Simulation summary

zinc-blende GaAs [F-43m], interstitial Fe, charge +2, spin 2, about C3v symmetry, nucleus: As with 4 Ga at 2.51 to 2.52 Å and 1 Fe at 2.61 Å, 2.61 Å from the atom with the most spin
functional: HSE06
remark: the isotropic part lacks core polarization; in a test radical the isotropic part was over 25% off the all-electron value
⁷⁵As isotropic hfcc: 6.41 MHz
⁷⁵As anisotropic hyperfine constant b (A∥ = a + 2b): -2.90 MHz

alpha-quartz silica [P3_221], complex of fluorine in an interstitial position and a zirconium-on-silicon substitution, charge 0, spin 1/2, about C1 symmetry, nucleus: O with 1 Si at 1.67 Å and 1 Zr at 2.16 Å, with the most spin
functional: r2SCAN on HSE06 geometries
e²qQ/h for ¹⁷O: -10.4 MHz
Voronoi spin population of the atom: 0.704 electrons

TiC [Fm-3m], interstitial O, O takes a site of C and pushes that atom out, under 1 bar of O2, if no compound forms
functional: RPBE on rescaled r2SCAN geometries
remark: not checked against measurements; beyond the dilute limit, so only a formal value
base-10 logarithm of the solid solubility of oxygen at 100 °C in atoms per matrix atom: 6.0
base-10 logarithm of the solid solubility of oxygen at 400 °C in atoms per matrix atom: 1.5
base-10 logarithm of the solid solubility of oxygen at 800 °C in atoms per matrix atom: -0.5

amorphous Ga2O3, O atom (bonded to 3 Ga at 1.77 to 1.95 Å), pristine, quenched model 8
functional: LAK on r2SCAN geometries
remark: such values missed their lab check; a learned potential made the glass
¹⁷O quadrupole coupling constant (C_Q): 5.05 MHz

bare Ta(110) facet, reaction C5H5* + H* → CpH (ligand's removal by adsorbed hydrogen; following CpH → C5H5* + H*), surface cell area 1.23 nm²
functional: r2SCAN+rVV10
remark: not checked against measurements
reaction energy including product desorption: 4.57 eV
ΔE(ads. products), pre-desorption reaction energy: 1.02 eV
energy of desorption of the gaseous product: 3.55 eV

In adatom on Mo(100)
functional: PBEsol
distance to the closest Mo atom at the transition state for the easiest surface hop: 2.75 Å
saddle-point height over the outermost atom of the clean surface, lowest-energy hopping path: 2.08 Å
q_Bader(TS), lowest-barrier hop: 0.01 e
magnitude of the Hirshfeld atomic spin population N↑ − N↓ of the adatom at the easiest hop's saddle point: 0.00 Bohr magnetons

undercoordinated Si atom with three O neighbours near the interface in model 3 of SiO2 on Si(001), 3.6 Å into the amorphous SiO2 from interface 2, total charge 0, reaction: Si-H + HCl → Si-Cl + H2
functional: RPBE + transition-state theory with a kT/h prefactor
remark: one path at one site in one model; not checked against measurements
log10 of the zero-point-energy-corrected forward reaction frequency in Hz (s⁻¹) at 125 °C: -4.8
log10 of the zero-point-energy-corrected forward reaction frequency in Hz (s⁻¹) at 400 °C: 2.6
log10 of the ZPE-corrected reverse rate constant in s⁻¹ at 125 °C: -10.5
log10 of the ZPE-corrected reverse rate constant in s⁻¹ at 400 °C: -0.7

otherwise clean Si0.5Ge0.5(001)-2×1, strained to the lattice of Si (−2.0%), reaction Si2H5* → SiH2* + SiH3* (decomposition of an adsorbed fragment; the group's SiH3 moves to a surface Si atom that is two bonds from its site, and its Si atom bonds to a surface Ge atom that is two bonds from its site) at the two atoms of one dimer (Si-Si2H5 and Si-H), 2.36 nm² cell
functional: transition-state theory on rev-vdW-DF2//r2SCAN+rVV10
remark: r2SCAN+rVV10 missed its lab check on barriers; a lower path may exist; one random arrangement of the alloy; the reference surface isn't in its lowest form
log10 kIS→TS (k in s⁻¹, IS = start of the path) at 400 °C: 0.5
log10 kIS→TS (k in s⁻¹, IS = start of the path) at 600 °C: 3.4
log10 kIS→TS (k in s⁻¹, IS = start of the path) at 800 °C: 5.3
log10 kIS→TS (k in s⁻¹, IS = start of the path) at 1000 °C: 6.6

first transition state in the aqueous cleavage of the Si-O bond of Si(OH)3-OC(O)CH3 (a cluster model of deposited SiO2) by HF2⁻, 3 further explicit waters, etchant at 1 mol/L, associative path; at this point: Si-F forms and H transfer
functional: ωB97M-V/SMD//B3LYP-D4
Wiberg bond index (WBI) for the Si-O bond to the departing group: 0.52
intrinsic atomic orbital partial charge on the central silicon atom: 1.89 e
net atomic charge of the leaving O from IAO population analysis: -0.68 e
Wiberg bond index (WBI) for the incipient Si–F bond: 0.24

In monomer at an A step (square microfacet) on Cu(111)
functional: transition-state theory on PBEsol with r2SCAN+rVV10's prefactor
remark: the same calculation in r2SCAN+rVV10 missed its lab check on barriers; only a scale, as the barrier is under 3 kT
step-edge diffusion hop rate per path along the lower side of the step at 400 °C: 1.2e+11 s⁻¹

4H-silicon carbide [P6_3mc], complex of a boron-on-carbon substitution and an arsenic-on-silicon substitution, 4H polytype, charge +1, spin 1/2, on the quasi-cubic site of C and the quasi-cubic site of Si, about C1 symmetry, nucleus: As with 3 C at 1.93 Å and 1 B at 1.94 Å, part of the defect, 1.94 Å from the atom with the most spin
functional: DD-PBE0 on HSE06 geometries
remark: probably depends on the cell's size; the isotropic part lacks core polarization
⁷⁵As isotropic hfcc: -39.9 MHz
⁷⁵As anisotropic hyperfine constant b (A∥ = a + 2b): -1.29 MHz

Ge(100)-(2×1) surface with every surface dimer terminated by one Cl per atom, etch step (*Ge)GeCl3 + Br(g) → *Ge• + GeBrCl3(g) (Br• breaking the last Ge-Ge back bond; once the site has reacted with 2 Cl2), surface unit cell of 1.28 nm²
functional: r2SCAN+rVV10
remark: includes the strain of a crowded layer; without the halogen atom's spin-orbit coupling
ZPE correction to ETS (referenced to separated reactants): 0.00 eV
ZPE correction to E_ads before reaction: 0.01 eV
zero-point vibrational energy correction to the overall reaction energy, separated reactants to separated products: 0.00 eV